DFT results

r²SCAN+rVV10 run on acetylacetone (enol) adsorbed on fluorinated bixbyite In2O3(111), with 3.4 bridging F per nm², coverage 0.56 per nm², reacted: split into C5H7O2 (on In) and H (on O), 1 O-H bond opened (remark: not checked against measurements; other products may be lower) finished: adsorption energy with surface reaction, referenced to the gas-phase molecule (exothermic negative) = -1.91 eV
ωB97M-V//r²SCAN+rVV10 run on H2O adsorbed on hydroxylated bixbyite Y2O3(111), with 3.1 bridging OH per nm², coverage 0.52 per nm², reacted: split into OH (on Y) and H (on O), 1 O-H bond opened (remark: not checked against measurements; other products may be lower) finished: adsorption energy with surface reaction, referenced to the gas-phase molecule (exothermic negative) = -1.11 eV
ωB97M-V//r²SCAN+rVV10 run on α-cristobalite SiO2(101) with 4.9 Si-CH3 per nm² and adsorbed CO, coverage 0.61 per nm², reacted: C2H3O (with CH3 from the surface, on Si) (remark: not checked against measurements; other products may be lower) finished: adsorption energy with surface reaction, referenced to the gas-phase molecule (exothermic negative) = 0.16 eV
RPBE-D3//r²SCAN+rVV10 run on BuPO3H2 adsorbed on amorphous HfO2 with 6.7 OH per nm², coverage 0.42 per nm², reacted: split into C4H10PO3 (on Hf) and H (on O), 1 O-H bond opened (remark: not checked against measurements; one small patch, and a learned potential made the glass; other products may be lower) finished: adsorption energy with surface reaction, referenced to the gas-phase molecule (exothermic negative) = -2.26 eV
rev-vdW-DF2 run on adsorbed XeF2 on clean NiAl(110), coverage 1.08 per nm², reacted: split into Xe (unbound) and 2 × F (on Al), 2 Xe-F bonds opened (remark: the same calculation in r2SCAN+rVV10 missed its lab check) finished: adsorption energy with surface reaction, referenced to the gas-phase molecule (exothermic negative) = -6.04 eV
vdW-DF2 run on Si(nPr)(OMe)3 adsorbed on bare Mo(110), coverage 0.65 per nm², reacted: split into SiC5H13O2 (on Mo) and CH3O (on Mo), 1 Si-O bond opened (remark: the same calculation in r2SCAN+rVV10 missed its lab check; other products may be lower) finished: adsorption energy with surface reaction, referenced to the gas-phase molecule (exothermic negative) = -1.35 eV
r²SCAN+rVV10 run on NH2 on the 2×1 reconstructed Ge(100) surface terminated by one H per dimer atom, coverage 0.78 per nm², reacted: NH3 (with H from the surface, unbound) (remark: not checked against measurements; other products may be lower) finished: adsorption energy with surface reaction, referenced to the gas-phase molecule (exothermic negative) = -1.90 eV
rev-vdW-DF2//r²SCAN+rVV10 run on ClF3 adsorbed on fluorinated wurtzite ZnO(10-10), with 11.9 F per nm², coverage 0.75 per nm², reacted: split into F2Cl (on O and Zn) and F (on Zn), 1 Cl-F bond opened (remark: not checked against measurements; the surface is metastable, as it has a lower form; other products may be lower) finished: adsorption energy with surface reaction, referenced to the gas-phase molecule (exothermic negative) = -1.17 eV
RPBE-D3//r²SCAN+rVV10 run on HCOOH on the fully Si–H terminated Si(110) surface, coverage 0.80 per nm², reacted: CH3O2 (with H from the surface, on Si) (remark: not checked against measurements; other products may be lower) finished: adsorption energy with surface reaction, referenced to the gas-phase molecule (exothermic negative) = -0.78 eV
rev-vdW-DF2//r²SCAN+rVV10 run on XeF2 adsorbed on bare Si0.5Ge0.5(100), with buckled dimers (p(2×2)), coverage 0.82 per nm², reacted: split into Xe (unbound) and 2 × F (on Si), 2 Xe-F bonds opened (remark: the same calculation in r2SCAN+rVV10 missed its lab check; one random arrangement of the alloy) finished: adsorption energy with surface reaction, referenced to the gas-phase molecule (exothermic negative) = -7.36 eV
rev-vdW-DF2 run on MgCp2 adsorbed on bare θ-TaN(0001), ending in Ta, coverage 1.12 per nm², reacted: split into MgC10H8 (on Ta) and 2 × H (on Ta), 5 Mg-C and 2 C-H bonds opened (remark: the same calculation in r2SCAN+rVV10 missed its lab check; the surface is metastable, as it has a lower form; other products may be lower) finished: adsorption energy with surface reaction, referenced to the gas-phase molecule (exothermic negative) = -6.21 eV
RPBE-D3//r²SCAN+rVV10 run on HF adsorbed on hydroxylated monoclinic ZrO2(-111), with 4.5 bridging OH per nm², coverage 0.75 per nm², reacted: split into F (on Zr) and H (on O), 1 F-H bond opened (remark: not checked against measurements; other products may be lower) finished: adsorption energy with surface reaction, referenced to the gas-phase molecule (exothermic negative) = -1.52 eV